First-principles data

| compound | system | functional | remark | result |
|---|---|---|---|---|
| Pm-3m SrTl(110) on R32 Ga7Te10(01-12) | - | r²SCAN+rVV10 | this method failed a lab check: work of separation | work of separation 1.25 J/m² |
| Rh2Sn on O-terminated diamond(111) | - | r²SCAN with HSE06 band edges | this method failed its lab check | E_c − E_F at the interface 4.10 eV; E_F − E_v at the interface 1.19 eV |
| WC-type MoP (10-11) on top of hexagonal LaSeF (10-10) | - | r²SCAN+rVV10 | - | shortest interatomic distance across the interface 2.10 Å; interface dipole 0.62 eV |
| MoTeS/PtTe2 van der Waals heterostructure | - | r²SCAN+rVV10 with HSE06 band edges | unreliable, as it has next to no gap | electron barrier from PtTe2 into MoTeS -0.566 eV |
| tetragonal TaAs (001) on top of orthorhombic Bi2O2S (021) | - | r²SCAN+rVV10 | - | shortest interatomic distance across the interface 1.78 Å; interface dipole 0.78 eV |
| hexagonal AuSn (10-11) on top of rhombohedral CdCN2 (11-20) | - | r²SCAN+rVV10 | - | shortest interatomic distance across the interface 2.24 Å; interface dipole 0.48 eV |
| crystalline HfZrN2/HfO2, with 2 interfacial O atoms per nm² | - | r2SCAN meta-GGA | a learned potential made the glass | electrode work function (WF) after interface cleavage 4.510 eV; rigid work of separation 4.008 J/m² |
| Pnma Sb2Se3(100) on F-43m AlP(100) | - | r²SCAN+rVV10 with HSE06 band edges | - | hole barrier from Sb2Se3 into AlP 0.36 eV; electron barrier from AlP into Sb2Se3 -0.56 eV |
| Sc3CoC4/Si (110) Schottky contact | - | r2SCAN meta-GGA | - | γ_int 0.41 J/m² |
| hexagonal WS2 (0001) on top of monoclinic La2Si2O7 (011) | - | r²SCAN+rVV10 | - | work of separation 0.34 J/m²; shortest interatomic distance across the interface 3.15 Å; interface dipole 0.55 eV |
| Zr/HfO2 | - | r2SCAN meta-GGA | a learned potential made the glass; this method failed a lab check: effective work function on HfO₂ | WF_eff 3.498 eV |
| cubic BN (110) on top of cubic TiN (100) | - | r²SCAN+rVV10 | this method missed its lab check | out-of-plane static permittivity of the film's bulk crystal 6.94; bulk ε_∞ of the film material along the surface normal 4.47 |
| tetragonal PdSe (100)/rhombohedral InSe (0001) heterojunction | - | r²SCAN+rVV10 with HSE06 band edges | - | hole barrier from PdSe into InSe 0.06 eV; electron barrier from InSe into PdSe -0.15 eV |
| YB2 on GaN(000-1) | - | r2SCAN meta-GGA | - | γ_int 0.19 J/m² |
| L12 ScRh3 (110) on top of zinc-blende BeTe (110) | - | r²SCAN+rVV10 | - | shortest interatomic distance across the interface 2.10 Å; interface dipole 0.20 eV |
| L21 Co2FeAl (110) on top of cubic FeCo (110) | - | r²SCAN+rVV10 | - | work of separation 5.35 J/m²; shortest interatomic distance across the interface 2.43 Å; junction contact potential -0.17 eV |
| Zr3In/Ge (110) Schottky contact | - | r²SCAN with HSE06 band edges | this method failed its lab check | E_c − E_F at the interface 0.44 eV; E_F − E_v at the interface 0.21 eV |
| Sb substituting for Si at the Si(110)/SiO2 interface (abrupt model) | 1.59×10¹⁴ per cm² | HSE06 hybrid DFT | a nearly equal site gives another shift; includes band bending; an idealized interface; this method failed its lab check | dopant-induced potential step at the SiO2/Si interface (positive when SiO2 bands rise relative to Si) -0.65 eV |
| tetragonal HfO2 (100)/zinc-blende ZnTe (110) heterojunction | - | r²SCAN+rVV10 with HSE06 band edges | - | hole barrier from HfO2 into ZnTe -3.26 eV; electron barrier from ZnTe into HfO2 1.01 eV |
| largely disordered Ca/Al2O3 | - | r2SCAN meta-GGA | a learned potential made the glass | electrode work function (WF) after interface cleavage 2.840 eV; rigid work of separation 2.900 J/m² |
| Ti3SiC2/Ge (111) Schottky contact | - | r2SCAN meta-GGA | - | γ_int -0.90 J/m² |
| cubic TiW (100) [bcc (100)]/orthorhombic Si2N2O (110) stack | - | r²SCAN+rVV10 with HSE06 band edges | this method failed a lab check: a barrier's change between two metals on one substrate | E_c − E_F at the interface 3.21 eV; E_F − E_v at the interface 3.44 eV |
| cubic ZrN (100) on top of hexagonal Ti (10-10) | - | r²SCAN+rVV10 | - | work of separation 3.30 J/m²; shortest interatomic distance across the interface 2.15 Å; junction contact potential -1.88 eV |
| MoSi2-type TaNi2 (110)/monoclinic ZrSe3 (001) stack | - | r²SCAN+rVV10 with HSE06 band edges | this method failed a lab check: a barrier's change between two metals on one substrate | E_c − E_F at the interface 0.08 eV; E_F − E_v at the interface 0.87 eV |
| rhombohedral PdCoO2 (0001) on top of orthorhombic Sn2S3 (001) | - | r²SCAN+rVV10 | - | shortest interatomic distance across the interface 2.26 Å; interface dipole -0.35 eV |
| orthorhombic Ru4Si3 (001) on top of trigonal Pr2O2S (01-11) | - | r²SCAN+rVV10 | this method failed a lab check: work of separation | work of separation 1.28 J/m² |
| Pca21 ZrO2(110) on Pm-3m Sr3BiN(110) | - | r²SCAN+rVV10 with HSE06 band edges | - | hole barrier from ZrO2 into Sr3BiN -4.81 eV; electron barrier from Sr3BiN into ZrO2 -0.03 eV |
| ZnS0.5Se0.5–Ge heterointerface, strained to GaAs0.8125P0.1875 (110) | - | HSE06 + spin-orbit coupling | - | hole barrier from ZnS0.5Se0.5 into Ge -1.800 eV; theoretical E_g(ZnS0.5Se0.5) 2.553 eV; theoretical E_g(Ge) 0.664 eV |
| SiO2 on top of 3C-SiC (001), slab 3 of 3 | - | r²SCAN+rVV10 | not checked against measurements | film's out-of-plane static permittivity 3.99 |
| ZrNi3 on ZnO(000-1) | - | r²SCAN with HSE06 band edges | this method failed its lab check | E_c − E_F at the interface -0.71 eV; E_F − E_v at the interface 3.21 eV |
| cubic NiMnSb (111)/rhombohedral MoS2 (0001) stack | - | r²SCAN+rVV10 with HSE06 band edges | this method failed a lab check: a barrier's change between two metals on one substrate | E_c − E_F at the interface 0.50 eV; E_F − E_v at the interface 0.91 eV |
| Ag(001) on AlF3(11−20) (rhombohedral trifluoride structure) | - | r²SCAN+rVV10 with HSE06 band edges | - | E_c − E_F at the interface 1.50 eV |